DFT results

TaNbO5 (Cmcm) by vdW-DF-cx (remark: doubtful) => hole effective mass (harmonic mean over directions) 1.435 m_e
triclinic ordered InSe0.25S0.75 (P1, no. 1), -0.75% isotropic strain within the (001) plane by PBE+D3(BJ) => hole effective mass (harmonic mean over directions) 0.294 m_e, elastic strain energy 0.562 meV atom⁻¹, avg. in-plane stress (+ = tension) -0.456 GPa
monoclinic ordered Ge1.5Si1.5N4 (C2, no. 5) by GGA-PBE (remark: doubtful) => hole effective mass (harmonic mean over directions) 1.374 m_e
LiGaGe-type lithium zinc antimonide, external pressure of 3 GPa by r²SCAN+rVV10 => hole effective mass (harmonic mean over directions) 0.182 m_e
Li2NbBiO6 (R3), +4.5% biaxial strain in the (0001) plane, other dimensions held by GGA-PBEsol (remark: doubtful) => hole effective mass (harmonic mean over directions) 3.457 m_e
trigonal ordered Cd0.5Zn0.5S (P3m1, no. 156) by GLLB-SC => hole effective mass (harmonic mean over directions) 0.527 m_e
monoclinic AlScIn2N4 (Pm, no. 6), +3% isotropic strain within the (100) plane by GGA-PBEsol => hole effective mass (harmonic mean over directions) 0.378 m_e, elastic strain energy 21.86 meV atom⁻¹, avg. in-plane stress (+ = tension) 8.299 GPa
thortveitite-type In2Ge2O7 (C2/m), +2% uniaxial strain along [010], other dimensions held by GGA-PBEsol => hole effective mass (harmonic mean over directions) 1.254 m_e, elastic strain energy 2.389 meV atom⁻¹, σ (uniaxial, tension positive) 3.353 GPa
monoclinic H4MnO2Br2 (C2/m, no. 12), uniaxial strain ε = +3% along [010] by r²SCAN+rVV10 (remark: not the ground state; doubtful) => hole effective mass (harmonic mean over directions) 1.648 m_e
brookite TiO2 (Pbca) by DFT-LDA => hole effective mass (harmonic mean over directions) 1.463 m_e [experiment: TiO2 (anatase, I41/amd): hole mass = 0.8 m_e]
orthorhombic PbBaPI (Pmm2, no. 25) by GLLB-SC (remark: doubtful) => hole effective mass (harmonic mean over directions) 1.185 m_e
rocksalt silver chloride (Fm-3m, no. 225), [001], [110] shear strain component = +3% by GFN1-xTB (tight binding) (remark: doubtful) => hole effective mass (harmonic mean over directions) 0.924 m_e
monoclinic ordered Sc0.5Al0.5N (Cm, no. 8), -0.5% isotropic strain within the (010) plane by GGA-PBE => hole effective mass (harmonic mean over directions) 3.069 m_e, elastic strain energy 0.536 meV atom⁻¹, avg. in-plane stress (+ = tension) -1.252 GPa
trigonal ordered Sn0.125Si0.875C (P3m1, no. 156), +1.2% isotropic strain within the (0001) plane by GFN1-xTB (tight binding) => hole effective mass (harmonic mean over directions) 1.429 m_e, elastic strain energy 4.976 meV atom⁻¹, avg. in-plane stress (+ = tension) 5.646 GPa
hexagonal lithium scandate (P-6m2, no. 187) by GGA-PBE (remark: doubtful) => hole effective mass (harmonic mean over directions) 0.774 m_e
trigonal ordered Ga0.375Al0.625As (P3m1, no. 156) by DFT-LDA => hole effective mass (harmonic mean over directions) 0.199 m_e
monoclinic PbGe5 (P2_1, no. 4) by DFT-LDA (remark: doubtful: the gap is so narrow that the bands may be inverted) => hole effective mass (harmonic mean over directions) 0.307 m_e
rhombohedral ordered In0.5Al0.5N (R3m, no. 160) by PBE+D3 => hole effective mass (harmonic mean over directions) 0.315 m_e
monoclinic AlGa3Sc3N7 (Cm, no. 8) by GGA-PBEsol => hole effective mass (harmonic mean over directions) 0.439 m_e
SnC (P63mc) by r²SCAN => hole effective mass (harmonic mean over directions) 0.237 m_e
orthorhombic AlB3N4 (Imm2, no. 44), external pressure of 0.5 GPa by DFT-LDA (remark: doubtful) => hole effective mass (harmonic mean over directions) 1.113 m_e
cubic ordered Mg0.75Zn0.25Te (P-43m, no. 215) by TPSS => hole effective mass (harmonic mean over directions) 0.374 m_e
InScAlN3 (P21) by RPBE => hole effective mass (harmonic mean over directions) 1.820 m_e
cubic potassium iodide (Pm-3m, no. 221), +0.8% isotropic strain within the (110) plane by rSCAN (remark: doubtful) => hole effective mass (harmonic mean over directions) 0.844 m_e